DFT results

fragmentation of adsorbed SiHN(CH3)2 into N(CH3)2 and SiH adspecies on Si-terminated t-MoSi2(112) by harmonic transition-state theory on r2SCAN+rVV10//rev-vdW-DF2 (remark: the same calculation in rev-vdW-DF2 missed its lab check on barriers; the surface itself rearranges) -> log10 of the rate constant of the forward reaction in s⁻¹ at 200 °C 12.1, log10 of the rate constant of the forward reaction in s⁻¹ at 300 °C 12.3, log10 of the rate constant of the forward reaction in s⁻¹ at 400 °C 12.4, log10(k_rev/s⁻¹) at 300 °C, per site at unit coverages 10.8
a-In–Ga–Zn–O with cation ratio In:Ga:Zn = 2:1:1, O atom (bonded to 3 In at 2.02 to 2.16 Å), quenched structure 4, no defects by DFT (r2SCAN) (remark: such values missed their lab check; a learned potential made the glass) -> ¹⁷O quadrupole coupling C_Q (eQV_zz/h) 4.48 MHz, electric field gradient asymmetry parameter 0.16
a-In–Ga–Zn–O with cation ratio In:Ga:Zn = 2:2:1, In atom (bonded to 6 O at 2.06 to 2.36 Å), quenched structure 7, no defects by LAK on r2SCAN geometries (remark: such values missed their lab check, which had only other elements; a learned potential made the glass; the sign means little, as η is near 1) -> nuclear quadrupole interaction constant C_Q(¹¹⁵In) -281 MHz
MgF2 (magnesium fluoride) (space group P42/mnm, no. 136), cleavage fracture on (001) planes, rutile form, two Mg–F-terminated surfaces, layer spacing at the cut 1.52 Å before cleavage by DFT (r2SCAN) (remark: not checked against measurements) -> relaxed W_sep (1×1 cell, total for the two surfaces) 2.35 J m⁻², unrelaxed cleavage energy (total for both faces) 2.97 J m⁻², critical cleavage stress σ_c for rigid separation 21.5 GPa, opening displacement at peak traction 0.49 Å, unrelaxed work of separation per bond broken 0.98 eV